Calculated properties

compound, system, theory, remark, optical effective mass of the electrons [m_e], unscreened plasma energy [eV]
"H-doped In2O3 (Ia-3, 4.17% of O sites substituted, 1.9×10²¹ cm⁻³)", "neutral dopants in a periodic supercell, undoped r2SCAN lattice parameters, without SOC", DFT-r2SCAN, the same calculation in HSE06 missed its lab check, 0.557, 2.17
"cubic SiC (3C, F-43m) with 3.12% of the carbon atoms replaced by arsenic (1.5×10²¹ cm⁻³)", "neutral dopants in a periodic supercell, undoped r2SCAN lattice parameters, without SOC", HSE06 on r²SCAN geometries, this method missed its lab check, 0.351, 2.44
4H-SiC (P63mc) at a substitutional N doping level of 7.6×10²⁰/cm³ (1.56% of C lattice sites), "neutral dopant in a periodic supercell, quasi-cubic site with 4 Si neighbors, undoped r2SCAN lattice parameters, 3m site symmetry, without SOC", HSE06 on r²SCAN geometries, "this method missed its lab check; another form is close in energy, and other methods may prefer it", 0.409, 1.60
"cubic SiC (3C, F-43m) with 6.25% of the carbon atoms replaced by arsenic (3.0×10²¹ cm⁻³)", "neutral dopants in a periodic supercell, undoped r2SCAN lattice parameters, without SOC", TASK on r²SCAN geometries, the same calculation in HSE06 missed its lab check, 0.376, 3.33